{"formula": "Ca2Bi3", "sg": "C2/m", "xc": "DFT-PBEsol", "lowest zone-center optical phonon frequency (negative if imaginary) [cm^-1]": 27.13}
{"formula": "BaCuGa3", "sg": "I4mm", "xc": "DFT-PBEsol", "lowest zone-center optical phonon frequency (negative if imaginary) [cm^-1]": 81.59}
{"formula": "La3Co2Ge4", "sg": "C2/m", "xc": "DFT-PBEsol", "lowest zone-center optical phonon frequency (negative if imaginary) [cm^-1]": 69.91}
{"formula": "Ca3Pd2Ag", "sg": "P4/mmm", "xc": "PET-OMat-S (machine-learned potential)", "lowest zone-center optical phonon frequency (negative if imaginary) [cm^-1]": 59.32}
{"formula": "ZrAu2Ga", "sg": "Fm-3m", "xc": "PET-MAD-S 1.6 (machine-learned potential)", "lowest zone-center optical phonon frequency (negative if imaginary) [cm^-1]": 77.93}
{"formula": "Cr5Mn", "sg": "C2/m", "xc": "DFT-PBEsol", "lowest zone-center optical phonon frequency (negative if imaginary) [cm^-1]": 159.4}
{"formula": "SrAuAg", "sg": "P-6m2", "xc": "MACE-MPA-0 (machine-learned potential)", "lowest zone-center optical phonon frequency (negative if imaginary) [cm^-1]": 57.27}
{"formula": "Ag2MoBr6", "sg": "R-3", "xc": "rVV10", "lowest zone-center optical phonon frequency (negative if imaginary) [cm^-1]": 23.16}